Simulation summary

the first transition state in the aqueous oxidation of the Si-Sn bond of SiF3-SnH3 (a cluster model of SiGeSn) by peracetic acid, 3 further explicit waters, etchant at 1 mol/L, multistep oxidation; at this point: Si-O forms and 2 H transfers by B3LYP-D4/C-PCM => internuclear distance of the scissile Si–Sn bond to the leaving group 2.587 Å, imaginary frequency magnitude 156 1/cm, forming Si–O bond distance 2.119 Å, angle between the forming bond and the leaving-group bond 84 degrees
AlRh (Pm3̄m, cubic), freestanding nanowire (growth direction [110], diameter 0.49 nm), 6-atom Al₃Rh₃ repeat unit by RPBE on rescaled r2SCAN geometries (remark: not checked against measurements) => energy per atom relative to the bulk crystal at 0 K 1.469 eV/atom, excess energy per unit nominal surface area at 0 K 2.12 J/m^2
a-HfSiO₄, reaction Si-O + H2O → Si-OH + H-O of one molecule with one Si-O bond, single typical site: bond length 1.62 Å, Si under attack with 4 O neighbors, departing O with 2 Si neighbors and a bond angle of 133° by PBE0-D3(BJ) on r2SCAN+rVV10 geometries (remark: the same calculation in r2SCAN+rVV10 missed its lab check on reaction energies; a learned potential made the glass; other bonds change too; the search is unsure in glasses with a metal) => energy of the product minus that of the free molecule plus the empty glass 0.35 eV
initially clean Mo(110) after adsorption of 10.7 S atoms per nm², reaction H2S(g) → S(surface) + H2(g), lateral cell area of 0.84 nm² by rev-vdW-DF2//r2SCAN+rVV10 (remark: r2SCAN+rVV10 missed its lab check) => cumulative average reaction energy up to this coverage, starting from zero -2.34 eV
near-interface Si dangling bond backed by three C, SiO₂ on 4H-SiC(112̄0), 0.8 Å into the 4H-SiC from interface 2, total charge 0, reaction: Si• + H2 → Si-H + H by LC-ωPBE (remark: one path at one site in one model; the H2 is bound to the site; the same calculation in HSE06 missed its lab check) => energy of the initial state with respect to the neutral dangling bond plus free H₂ 1.23 eV, E_TS − E(DB⁰) − E(H₂, gas) 1.29 eV, energy of the final state with respect to the neutral dangling bond plus free H₂ 1.18 eV, reaction energy from isolated reactants to isolated products 0.75 eV
gas-phase reaction WBr4 + H2 → WHBr3 + HBr by CCSD(T)//ωB97M-V (remark: not checked against measurements; oxidative addition wasn't searched) => one-step barrier height in enthalpy at 298 K with respect to the free reactants 117.7 kJ mol⁻¹
O-terminated TiN(111) (1 ML of O on the sites of the next N layer, with H on one third of the O atoms), surface Ti atom (bonded to 3 O, and to 2 F of the adsorbate; 1.0 Å above the adsorbate-free surface's top heavy atom) beside reacted SF6 (split into F4S (with no bond to the surface) and 2 × F (on Ti)), 1.08 nm⁻² coverage by PBEsol ΔSCF on r2SCAN+rVV10 geometries (remark: its lab check passed, but had no case like this; an idealized termination; other products may be lower) => binding energy offset of the titanium 2p3/2 photoemission peak from the substrate's own peak 1.56 eV
HF* → F* + H* on Si-terminated tetragonal WSi₂(112) by RPBE//rev-vdW-DF2 (remark: not checked against measurements) => reaction energy with each species adsorbed separately -2.02 eV
gaseous TiBr3⁻, triplet, anion of: titanium tribromide by PBE0-D3(BJ)//ωB97X-D3(BJ) (remark: the singlet is spin-contaminated, so the true gap is probably about twice this) => relative electronic energy of the singlet (triplet = 0) 0.33 eV
AlEt3 adsorbed on hydroxylated monoclinic HfO2(-111), with 2.3 terminal OH, 2.3 bridging OH and 2.3 H2O per nm², undissociated, 0.76 molecules/nm² by ωB97M-V//r2SCAN+rVV10 (remark: not checked against measurements; counts from the monomer, though the vapour can be largely dimers; a bond of the surface opens) => adsorption energy, defined as E(adsorbate/surface) − E(surface) − E(free adsorbate) -1.89 eV
adsorbate-free AlN(101̄0), reaction Ga (adatom) + Al (top layer) → Ga (top layer) + Al (adatom) (an adatom's exchange into the top layer), 1.23 nm² slab cell by transition-state theory on ωB97M-V//r2SCAN+rVV10 (remark: not checked against measurements) => log10 k (k in s⁻¹) at 1100 °C 2.5, log10 k (k in s⁻¹) at 1350 °C 4.0, log10 k (k in s⁻¹) at 1600 °C 5.2
anatase TiO₂:Ca,F (1 Ca replacing Ti, 2 F replacing O, 16-formula-unit cell), lowest-energy configuration found, relaxed to zero stress, space group P4̄m2 by r2SCAN+rVV10 (remark: not checked against measurements) => calculated E_gap 2.6 eV
sublimation Ga2(C4H7O2)2(Et)4(s) → Ga2(C4H7O2)2(Et)4(g) (C4H7O2 has SMILES CC(=O)C(C)[O-]), molecular crystal, SG P1̄, 2 f.u./primitive cell, hypothetical packing from the Al analog, disordered structure modeled as ordered by PBE0-D4//rev-vdW-DF2 (remark: the same calculation in rev-vdW-DF2 missed its lab check on differences between like compounds) => E_sub (no ZPE or thermal corrections) 122.6 kJ mol⁻¹, estimated sublimation enthalpy ΔH_sub at 298 K (static ΔE_sub − 2RT) 117.6 kJ mol⁻¹, ΔE_disp (D4 part of the static sublimation energy) 122.5 kJ mol⁻¹
a-SiO₂ slab with 4.1 surface OH per nm², full inhibitor layer of 3-hexyne (bound by hexyne + H* → C6H11*), supercell area 1.45 nm², surface density 3.4 molecules per nm² by r2SCAN+rVV10 (remark: one patch of a glass that a learned potential made; the slab has a lower form; this layer may not form) => vdW surface coverage fraction 0.94, D_max of the openings in the layer 1.2 Å, average layer height above the surface, taken at the molecules' uppermost atoms 4.4 Å
W on In's site with added H near the interface of amorphous Al2O3 on bixbyite In2O3(001), 0.9 Å into the bixbyite In2O3 from interface 1 by r²SCAN (remark: one site in one model; shallow levels aren't counted; the passivant doesn't stay bonded at the defect; its depth differs with its charge) => stable charge state across the band gap of bixbyite In₂O₃ 4 e
underdense amorphous InGaZnO₄ of density 5.24 g/cm³, O atom (bonded to 1 In and 2 Ga; 3.53 Å from the defect) at an O vacancy holding one H (charge -1; as H on metal; the missing O was bonded to 2 Ga and 1 Zn; nearest metals Zn at 1.5 Å, Ga at 1.7 Å, Ga at 2.1 Å, In at 3.3 Å and In at 3.8 Å) by HSE06 on r2SCAN geometries (remark: such values missed their lab check; a learned potential made the glass; metals trap two of the electrons, and in HSE06 such forms are almost never as stable as charge +1) => oxygen-17 quadrupolar coupling C_Q 6.18 MHz
H⁻ formation from gaseous SO(OH)₂ by electron-induced ion-pair dissociation, leaving SO₂(OH)⁺, parent molecule: sulfurous acid by B2GP-PLYP-D3(BJ)//ωB97X-D3(BJ) (remark: not checked against measurements) => 0 K thermochemical threshold energy 12.64 eV
Ge(110) slab with H atoms on the remaining surface sites, band of the Si-H stretch of SiH bonded to two Cl and Ge (one mode per cell) at the reacting site after the step SiH2Cl2(g) → SiHCl2* + H* (at two bonded surface atoms (bare Ge and bare Ge)), lateral cell size 1.4 nm² by rev-vdW-DF2 (remark: the product may have lower forms) => harmonic wavenumber 2166 1/cm
orthorhombic Hf₀.₅Zr₀.₅O₂(100) film on an amorphous SiO₂ substrate, Si atom (bonded to 3 O at 1.61 to 1.65 Å and 1 Si at 2.34 Å; 3.3 Å from the defect's centre; 1.6 Å into the amorphous SiO2 from the interface) at an O vacancy (charge 0; 0.7 Å into the amorphous SiO2 from the interface) in a stack by r2SCAN ΔSCF on HSE06 geometries (remark: atoms' shifts narrowly missed their lab check; one small model of the interface; the alloy is an ordered stand-in; atoms move off their sites; the frozen core made Si's shifts 12% too large in test molecules) => ΔBE(Si 2p) vs. the interior mean of defect-free amorphous SiO₂ -1.74 eV
amorphous multicomponent oxide with In, Ga and Zn cations in a mole ratio of 2:3:1, O atom (bonded to 1 In and 2 Ga at 1.84 to 2.18 Å) (the lower in coupling of 2 such), non-defective cell, melt-quench realization 2 by r2SCAN with semicore states (remark: such values missed their lab check; a learned potential made the glass) => oxygen-17 quadrupolar coupling C_Q 5.12 MHz
appearance of Rh⁺ from gas-phase RhBr under electron impact (co-products: Br + 2 e⁻) by CCSD(T)//ωB97X-D3(BJ) (remark: not checked against measurements; includes a large, rough spin-orbit shift; an atom's spin-orbit lowering may be too small) => 0 K thermochemical threshold energy 10.46 eV
transition state of the gas-phase reaction MoO2Cl2 + C6H5OH → MoO(OC6H5)(OH)Cl2, singlet path; second reactant: a molecular model of a phenolic hydroxyl; surface modeled: an oxidised carbon mask, or a resist by ωB97X-D3(BJ) => distance between the H and O atoms of the bond being broken 1.26 Å, Mayer bond order of the breaking H–O bond 0.37, forming Mo–O bond length 2.13 Å, Mayer bond order of the developing molybdenum–oxygen bond 0.54, forming H–O bond length 1.17 Å, Mayer bond order of the developing hydrogen–oxygen bond 0.53
free-standing (001) slab of polar orthorhombic (Pca21) ZrO₂ with 6 cation layers, polar direction c, 27 Å² surface cell with 1 H⁺ attached to the negative face and 1 OH⁻ to the positive face by one-shot HSE06 on r2SCAN+rVV10 orbitals and geometries (remark: not checked against measurements; rough, as the bare film leaves this phase) => total-energy change per pair of compensating surface charges, relative to the bare film, with H₂O consumed (negative if favored) -0.930 eV
neutral Y atom interacting with a neutral In atom in vacuum, lowest electronic state identified by scalar-relativistic r2SCAN => energy separation of the two lowest-lying electronic configurations found at an internuclear distance of 2.6 Å 0.25 eV